hydroxylated m-ZrO2(-111) at a bridging OH coverage of 4.5 nm⁻², surface Zr atom (bonded to 6 O, and to N of the adsorbate; 1.5 Å below the adsorbate-free surface's top heavy atom; one of 2 alike) beside the adsorbed product of the step O-H* + Zr(NMe2)4 → O-Zr(NMe2)3* + HNMe2, adsorption density 0.75 nm⁻²
functional: PBEsol ΔSCF on r²SCAN+rVV10 geometries
remark: its lab check passed, but had no case like this; the product may have lower forms; less sure for a transition metal in a compound
Zr 3d5/2 binding energy shift relative to the substrate peak: -0.09 eV